Calculations on the cesium rubidium telluride CsRbTe (#216) with PBEsol yield a static dielectric constant of 6.2. With r2SCAN, we obtain for ordered Ga0.4Al0.6P (#160) (P = 1 GPa) a static dielectric constant of 10.1.